According to r2SCAN+rVV10, a vacuum-separated HfO2 (100) slab containing 6 cation planes and constructed from the non-centrosymmetric orthorhombic structure (space group Pca2_1) (polar axis c, bare 1×2 supercell (51 Å²), 1 Ta_Hf and 1 N_O in the second cation layer) (remark: not checked against measurements; the doped film is only metastable) has a Ta solution energy with monoclinic TaON as source and monoclinic HfO2 as sink of 0.372 eV per Ta and a doping-induced shift of the dopant-side vacuum level relative to the far-side vacuum level of -0.12 eV.